Simulation summary

monoclinic Zn$_2$CdS$_3$ in Cc was studied in GGA-PBEsol, where its static dielectric constant ε$_0$ equals 9.